{"formula": "Ti2WNi", "sg": "P4/mmm", "xc": "DFT (r2SCAN)", "formation enthalpy [eV atom⁻¹]": -0.18}